Calculated properties

PET-OMat-S (machine-learned potential) gives the (11-20) surface of CuHfNS (R-3m) (3.6 Å film) a γ_surf of 0.94 J/m2. r2SCAN predicts that the (11-20) surface of CsRhSe2 (R3m) (5.8 Å film) has a γ_surf of 0.50 J/m2. PBEsol predicts that a (11-20) slab of rhombohedral C1 Ga1 Hf2 (#166) (4.9 Å slab) has a γ_surf of 2.58 J/m2. r2SCAN predicts that a (010) slab of orthorhombic Co2 La1 Y1 (#38) (6.0 Å slab) has a γ_surf of 1.34 J/m2. r2SCAN+SOC predicts that a (10-11) slab of rhombohedral Ge4 Pd2 Pt1 (#166) (13.5 Å slab) (remark: doubtful: it includes the strain energy of another functional's geometry) has a γ_surf of 0.82 J/m2. r2SCAN+rVV10 predicts that a (001) slab of orthorhombic Al2 Ni1 Sr1 (#63) (10.7 Å slab) has a γ_surf of 1.39 J/m2. LDA gives a (100) slab of tetragonal Al1 Ca1 Ir2 Nb1 (#119) (4.1 Å slab) (remark: doubtful: it includes the strain energy of another functional's geometry) a γ_surf of 1.96 J/m2. SOGGA gives a (100) slab of orthorhombic Mn2 N1 P1 Y1 (#63) (7.1 Å slab) (remark: doubtful: it includes the strain energy of another functional's geometry) a γ_surf of 2.31 J/m2.